Simulation summary

Calculations on adsorbed H atom on C-precovered Rh(211), C precoverage 7.5 × 10¹⁴ cm⁻² (slab area 1.07 × 10⁻¹⁴ cm² per cell) with rev-vdW-DF2 (remark: the surface itself rearranges; the search may have missed a lower arrangement of the layer; may include a further rebuilding of the surface) yield a shortest H–Rh bond length between adsorbate and surface of 1.84 Å.
Calculations on H2 on Al/Rh-terminated RhAl(110) in the presence of preadsorbed fluorine (9.9 × 10¹⁴ atoms/cm²) (slab area 1.01 × 10⁻¹⁴ cm² per cell) with rev-vdW-DF2 (remark: the surface itself rearranges; it may split as it lands; the layer has a lower arrangement that the search missed; the search may have missed a lower arrangement of the layer; may include a further rebuilding of the surface) yield a shortest H–Rh bond length between adsorbate and surface of 1.71 Å and an internal H-H bond length of the adsorbate of 0.92 Å.